We ran r2SCAN shifted to the HSE06 gap on Ag2Cr3NbS8 (P2221) and found that its refractive index n_a at 589 nm is 3.12, its index of refraction along b at a wavelength of 589 nm is 3.18 and its refractive index at 589 nm for light polarized along c is 3.06. We ran r2SCAN+rVV10 shifted to the HSE06 gap on the bismuth palladium chloride BiPdCl6 (No. 12) and found that its n at 589 nm along the indicatrix axis 34° from the crystallographic c axis is 1.10, its index of refraction along b at a wavelength of 589 nm is 0.95 and its index of refraction at 589 nm along a principal axis tilted 13° from a is 2.32. We ran r2SCAN+rVV10 shifted to the HSE06 gap on the silver platinum fluoride Ag2PtF6 (No. 148) and found that its n(E ⊥ c) at 589 nm is 1.86 and its refractive index at 589 nm for light polarized along c is 1.75. When C17H11NdO11 (P-1) is calculated with r2SCAN+rVV10 shifted to the HSE06 gap, the index of refraction at 46° to the b-axis for a wavelength of 589 nm is 1.58, the n at 589 nm along the indicatrix axis 34° from the crystallographic c axis is 1.96 and the index of refraction at 589 nm along a principal axis tilted 37° from a is 1.97. When KReF5 (C2/c) is calculated with r2SCAN shifted to the HSE06 gap, the index of refraction along b at a wavelength of 589 nm is 1.47, the refractive index along a* (λ = 589 nm) is 1.48 and the refractive index at 589 nm for light polarized along c is 1.51. We ran r2SCAN+U shifted to the HSE06 gap on the copper magnesium cobalt oxide CuMg2Co3O8 (No. 160) and found that its n(E ⊥ c) at 589 nm is 1.48 and its refractive index at 589 nm for light polarized along c is 1.99. We ran r2SCAN shifted to the HSE06 gap on Bi3O4At (No. 123) and found that its n(E ⊥ c) at 589 nm is 3.09 and its refractive index at 589 nm for light polarized along c is 2.74. We ran r2SCAN shifted to the HSE06 gap on CaBa2B6O12 (No. 148) and found that its n(E ⊥ c) at 589 nm is 1.69 and its refractive index at 589 nm for light polarized along c is 1.60. We ran r2SCAN shifted to the HSE06 gap on the barium scandium gallium oxide Ba2ScGaO5 (No. 74) and found that its refractive index n_a at 589 nm is 1.96, its index of refraction along b at a wavelength of 589 nm is 1.96 and its refractive index at 589 nm for light polarized along c is 1.98. We ran r2SCAN+U shifted to the HSE06 gap on the lithium nickel iron oxide Li3Ni4FeO8 (No. 2) and found that its n at 589 nm along the indicatrix axis 44° from the crystallographic c axis is 2.52, its index of refraction at 49° to the b-axis for a wavelength of 589 nm is 2.68 and its index of refraction at 589 nm along a principal axis tilted 22° from a is 2.79. When Sn3TeSeS (No. 11) is calculated with r2SCAN+rVV10 shifted to the HSE06 gap, the index of refraction at 589 nm along a principal axis tilted 43° from a is 4.64, the n at 589 nm along the indicatrix axis 26° from the crystallographic c axis is 4.94 and the index of refraction along b at a wavelength of 589 nm is 5.86. When CrNiAg2F7 weberite is calculated with r2SCAN+U shifted to the HSE06 gap, the refractive index n_a at 589 nm is 1.64, the index of refraction along b at a wavelength of 589 nm is 1.66 and the refractive index at 589 nm for light polarized along c is 1.66.